compound & space group & system & theory & remark & surface energy [J m-2] \\
\hline
ScTlS$_{2}$ & P6$_{3}$/mmc, no. 194 & (11$\bar{2}$0)-oriented surface, 5.6 Å film & LDA & doubtful: it includes the strain energy of another functional's geometry & 0.83 \\